formula	case	method	remark	equilibrium charge state with E_F = E_VBM of In₀.₅Ga₀.₅As [e]	equilibrium charge state with E_F at the conduction band edge of In₀.₅Ga₀.₅As [e]
V_In defect in the vicinity of the interface between Al₂O₃ and the As-terminated (001) surface of In₀.₅Ga₀.₅As	5.4 Å into the In0.5Ga0.5As from interface 2, the lower As-terminated (001) face of In0.5Ga0.5As against Al2O3, at a site bonded to 4 As	HISS	one site in one model; shallow levels aren't counted; the defect moves or rebonds away from this site	3	-1